First-principles data

Task: estimate the HSEsol result for the (10-10) surface of hexagonal GaIr3Hf3Ge2 (#189) (t_film = 22.5 Å) (remark: doubtful: it includes the strain energy of another functional's geometry).
Answer: surface formation energy 3.0 J/m²

Q: What does r2SCAN give for the (11-20) surface of rhombohedral GeSi3C (#166) (t_film = 3.6 Å)?
A: The surface formation energy is 0.9 J/m².

Q: What does HSE12s give for the (100) surface of monoclinic RuSrSi2 (#11) (t_film = 9.0 Å) (remark: doubtful: it includes the strain energy of another functional's geometry)?
A: The surface formation energy is 1.0 J/m².

Task: estimate the PET-MAD-S 1.6 (machine-learned potential) result for the (100) surface of orthorhombic PdMgSr (#62) (t_film = 11.3 Å).
Answer: surface formation energy 0.9 J/m²

Q: What does PBEsol give for the (10-10) surface of trigonal RhNaRb2Cl6 (#164) (t_film = 18.0 Å)?
A: The surface formation energy is 0.1 J/m².

Task: estimate the optPBE-vdW result for the (11-20) surface of ZnBi2O6 (P-31m) (10.9 Å film) (remark: doubtful: it includes the strain energy of another functional's geometry).
Answer: surface formation energy 0.9 J/m²

Task: estimate the HSE06 result for the (100) surface of monoclinic SnCu2Ca2 (#15) (t_film = 14.1 Å) (remark: doubtful: it includes the strain energy of another functional's geometry).
Answer: surface formation energy 0.9 J/m²

Q: What does vdW-DF-cx give for the (010) surface of orthorhombic Al5AuPtLa (#44) (t_film = 10.9 Å)?
A: The surface formation energy is 1.6 J/m².

Task: estimate the HSEsol result for the (111) surface of cubic Ga2Sc6N (#225) (t_film = 15.0 Å) (remark: doubtful: it includes the strain energy of another functional's geometry).
Answer: surface formation energy 1.4 J/m²

Task: estimate the rMS-RPBEl result for the (110) surface of cubic AuPdYMg (#216) (t_film = 9.6 Å) (remark: doubtful: it includes the strain energy of another functional's geometry).
Answer: surface formation energy 1.0 J/m²

Task: estimate the r2SCAN result for the (001) surface of tetragonal Pt2Ru (#139) (t_film = 11.7 Å).
Answer: surface formation energy 1.8 J/m²

Q: What does HSE06 give for the (101) surface of tetragonal VTi4Ge3 (#140) (t_film = 11.1 Å) (remark: doubtful: it includes the strain energy of another functional's geometry)?
A: The surface formation energy is 2.1 J/m².

Task: estimate the HSE06 result for the (001) surface of HfAg (P4/nmm) (19.6 Å film) (remark: doubtful: it includes the strain energy of another functional's geometry).
Answer: surface formation energy 2.9 J/m²

Q: What does HSE06 give for the (110) surface of tetragonal RhZr2Mg (#99) (t_film = 6.8 Å) (remark: doubtful: it includes the strain energy of another functional's geometry)?
A: The surface formation energy is 1.7 J/m².

Q: What does EAM (force field) give for the (110) surface of tetragonal AgPt5 (#123) (t_film = 5.9 Å)?
A: The surface formation energy is 2.0 J/m².

Q: What does PET-OMat-S (machine-learned potential) give for the (0001) surface of trigonal In3Co2 (#164) (t_film = 10.5 Å)?
A: The surface formation energy is 0.9 J/m².

Task: estimate the SevenNet-0 (machine-learned potential) result for the (110) surface of monoclinic In2SrI4 (#12) (t_film = 13.3 Å).
Answer: surface formation energy 0.1 J/m²

Task: estimate the sX-LDA result for the (11-20) surface of rhombohedral AlZn2Ba (#160) (t_film = 8.7 Å) (remark: doubtful: it includes the strain energy of another functional's geometry).
Answer: surface formation energy 0.7 J/m²

Task: estimate the PET-OMat-S+D3(BJ) (machine-learned potential) result for the (11-20) surface of rhombohedral B2PSb (#160) (t_film = 8.6 Å).
Answer: surface formation energy 1.4 J/m²

Task: estimate the PBEsol result for the (11-20) surface of rhombohedral Ti3MgO6 (#148) (t_film = 5.2 Å).
Answer: surface formation energy 1.3 J/m²

Q: What does PET-MAD-S 1.6+D3(BJ) (machine-learned potential) give for the (100) surface of tetragonal AuCuCs2Cl2Br4 (#139) (t_film = 3.7 Å)?
A: The surface formation energy is 0.3 J/m².

Q: What does PET-OMat-S (machine-learned potential) give for the (110) surface of tetragonal Ag3Ti4 (#139) (t_film = 6.1 Å)?
A: The surface formation energy is 1.6 J/m².

Task: estimate the SevenNet-0 (machine-learned potential) result for the (10-10) surface of hexagonal FeTaGe (#189) (t_film = 21.4 Å).
Answer: surface formation energy 2.2 J/m²

Q: What does r2SCAN give for the (0001) surface of La2Pd6B (R-3m) (15.4 Å film)?
A: The surface formation energy is 0.9 J/m².